[PW6B95-D3(BJ)//ωB97X-D3(BJ)] gas-phase abstraction Rh(EtCp)(chd) + H → Rh(cyclo[C(CHCH3)CHCHCHCH])(chd) + H2, chd: 1,3-cyclohexadiene (remark: the same calculation in ωB97M-V missed its lab check on transition metals' reaction enthalpies): molar reaction enthalpy ΔrH at T = 298 K = -69.1 kJ/mol
[r2SCAN+rVV10//PBE0-D3(BJ)] gas-phase reaction Ir(MeCp)(chd) → IrH(chd) + cyclo[C(CH2)CHCHCHCH], chd: 1,3-cyclohexadiene (remark: not checked against measurements): enthalpy change for the reaction at 298 K = 361.5 kJ/mol
[ωB97M-V//ωB97X-D3(BJ)] the gas-phase ligand exchange SiH2Cl2 + Al(CH3)3 → SiH2ClCH3 + Al(CH3)2Cl (remark: not checked against measurements): molar reaction enthalpy ΔrH at T = 298 K = -86.5 kJ/mol, ΔGr at 1 bar and 100 °C = -89.4 kJ/mol, ΔGr at 1 bar and 200 °C = -90.4 kJ/mol, ΔGr at 1 bar and 300 °C = -91.5 kJ/mol, ΔGr at 1 bar and 400 °C = -92.6 kJ/mol
[PW6B95-D3(BJ)//ωB97X-D3(BJ)] the gas-phase silylation SiCl4 + Si2H6 → SiH3SiCl3 + SiH3Cl (remark: not checked against measurements): molar reaction enthalpy ΔrH at T = 298 K = -3.3 kJ/mol